Calculated properties

With r2SCAN molecular dynamics, we obtain for one impact of a neutral 5 eV H atom on rearranged NH2/NH-functionalized a-Si3N4 surface (incident along the normal, aimed at a point 0.1 Å from the highest Si atom, on a line that passes 0.60 Å from H 0.7 Å above the top and 0.66 Å from N at the top, slab at 0 K) (remark: not checked against measurements; one trajectory, not a mean; a learned potential made the glass) a kinetic energy of the H ejected from the front of 1.43 eV and an exit angle of the H ejected from the front (from the normal) of 83 degrees.